{"compound": "h-boron nitride", "system": "B(N)-Hᵢ pair, at the experimental lattice constant, q = +1, point group Cs", "method": "r2SCAN meta-GGA", "mean bond length d_H–B from the defect H to its 2 nearest B atoms (96-atom host supercell, 1×1×1 k-mesh) [Å]": 1.284, "net spin magnetic moment [μ_B]": 0}